Crystal & Space group & Method & Remark & Result \\
\hline
C16 NiZr₂ & - & DFT (PBEsol) & without LO-TO splitting & highest-frequency Γ mode without LO–TO splitting 226 1/cm \\
ordered W₀.₅Mo₀.₅C & No. 174 & DFT (PBEsol) & - & electronic density of states near the Fermi level (within about 0.4 eV) 0.218 states/eV per atom \\
ordered Mg₀.₄Cd₀.₂Zn₀.₄Se & No. 119 & optB86b-vdW & - & E_form -0.88 eV per atom \\
ordered In₀.₈Al₀.₂As₀.₈Sb₀.₂ & No. 160 & r2SCAN meta-GGA & - & min. optical phonon freq. at Γ (imag. as negative) 32.30 1/cm \\